Simulation summary

Calculations on AcSbS3 [P212121] with r2SCAN+rVV10 yield a volume of 25.3 Å³/atom.

With DFT (r2SCAN), we obtain for calcium zinc cobalt telluride (CaZn2CoTe4) [Pmn21] a volume of 29.2 Å³/atom.